Simulation summary

1. NdNiAl in P-62m, no. 189: DFT-r2SCAN rms group velocity of electrons at the Fermi energy 3.07 10⁵ m/s, plasma energy along the a direction 2.45 eV, b-axis plasma energy ħω_p 2.45 eV, Drude plasma frequency for E ∥ c 4.03 eV
2. B2 ZrCo in Pm-3m: DFT-r2SCAN rms group velocity of electrons at the Fermi energy 5.64 10⁵ m/s, plasma energy along the a direction 5.11 eV, b-axis plasma energy ħω_p 5.11 eV, Drude plasma frequency for E ∥ c 5.11 eV
3. T1-Mo5Si3: DFT-r2SCAN rms group velocity of electrons at the Fermi energy 3.62 10⁵ m/s, plasma energy along the a direction 3.51 eV, b-axis plasma energy ħω_p 3.51 eV, Drude plasma frequency for E ∥ c 3.21 eV
4. ZrMnAl in Cmcm, no. 63: DFT-r2SCAN rms group velocity of electrons at the Fermi energy 2.46 10⁵ m/s, plasma energy along the a direction 2.67 eV, b-axis plasma energy ħω_p 2.73 eV, Drude plasma frequency for E ∥ c 2.52 eV
5. CoAl in P213, no. 198: DFT-r2SCAN rms group velocity of electrons at the Fermi energy 1.75 10⁵ m/s, plasma energy along the a direction 1.91 eV, b-axis plasma energy ħω_p 1.91 eV, Drude plasma frequency for E ∥ c 1.91 eV
6. VCoRu3Al3 in R-3m, no. 166: DFT-r2SCAN rms group velocity of electrons at the Fermi energy 4.06 10⁵ m/s, plasma energy along the a direction 3.97 eV, b-axis plasma energy ħω_p 3.97 eV, Drude plasma frequency for E ∥ c 3.96 eV
7. TbY3Al8 in R3m, no. 160: DFT-r2SCAN rms group velocity of electrons at the Fermi energy 3.97 10⁵ m/s, plasma energy along the a direction 3.56 eV, b-axis plasma energy ħω_p 3.56 eV, Drude plasma frequency for E ∥ c 3.51 eV
8. ScFeCo in Imma, no. 74: DFT-r2SCAN rms group velocity of electrons at the Fermi energy 4.08 10⁵ m/s, plasma energy along the a direction 3.68 eV, b-axis plasma energy ħω_p 4.20 eV, Drude plasma frequency for E ∥ c 3.69 eV
9. MnFe3Co4 in R-3m, no. 166: DFT-r2SCAN rms group velocity of electrons at the Fermi energy 4.50 10⁵ m/s, plasma energy along the a direction 5.87 eV, b-axis plasma energy ħω_p 5.87 eV, Drude plasma frequency for E ∥ c 5.94 eV
10. ScNi4Zn in F-43m, no. 216: DFT-r2SCAN rms group velocity of electrons at the Fermi energy 3.67 10⁵ m/s, plasma energy along the a direction 4.02 eV, b-axis plasma energy ħω_p 4.02 eV, Drude plasma frequency for E ∥ c 4.02 eV
11. TiNiCu2 in I4/mmm: DFT-r2SCAN rms group velocity of electrons at the Fermi energy 3.39 10⁵ m/s, plasma energy along the a direction 4.59 eV, b-axis plasma energy ħω_p 4.59 eV, Drude plasma frequency for E ∥ c 2.23 eV
12. MnNi3 in P63/mmc: DFT-r2SCAN rms group velocity of electrons at the Fermi energy 4.37 10⁵ m/s, plasma energy along the a direction 5.33 eV, b-axis plasma energy ħω_p 5.33 eV, Drude plasma frequency for E ∥ c 5.48 eV
13. TcAl2 in I4/mmm, no. 139: DFT-r2SCAN rms group velocity of electrons at the Fermi energy 3.32 10⁵ m/s, plasma energy along the a direction 3.55 eV, b-axis plasma energy ħω_p 3.55 eV, Drude plasma frequency for E ∥ c 3.84 eV
14. Ti3W2NiCu3 in Cmcm, no. 63: DFT-r2SCAN rms group velocity of electrons at the Fermi energy 3.60 10⁵ m/s
15. B33 HfNi in Cmcm: DFT-r2SCAN rms group velocity of electrons at the Fermi energy 4.06 10⁵ m/s, plasma energy along the a direction 4.23 eV, b-axis plasma energy ħω_p 3.70 eV, Drude plasma frequency for E ∥ c 3.56 eV